Calculated properties

At the MACE-MPA-0 (machine-learned potential) level, Mg₂BN₂Cl [C2/c, #15] shows a modulus of rigidity (Hill average) of 29.78 GPa, a VRH Young's modulus of 77.84 GPa, a Poisson's ratio from the Hill-averaged bulk and shear moduli of 0.307, a polycrystalline longitudinal sound velocity of 6.962 km/s, an aggregate shear-wave velocity VS of 3.675 km/s and a Debye temperature (elastic) of 491.4 K.